DFT results

| crystal | system | functional | remark | O 1s binding energy shift in the initial-state approximation, relative to the O mean in the pristine film [eV] | O 1s binding energy shift in the initial-state approximation, relative to the same atom without the defect [eV] |
|---|---|---|---|---|---|
| amorphous InGaZnO4 of low density (5.24 g/cm³) | O atom (bonded to 2 In and 1 Ga; 3.49 Å from the defect) at interstitial H (charge -1; as H on metal; nearest metals Zn at 1.7 Å, Zn at 1.8 Å, Ga at 3.3 Å, In at 3.5 Å and In at 3.6 Å) | DFT (r2SCAN) | not checked against measurements; a learned potential made the glass; usually not the lowest form at this charge; includes a lasting rearrangement of the glass; without the cell's charged background, about 0.2 eV higher per unit of positive charge; with the core hole its sign may differ | -0.23 | 0.21 |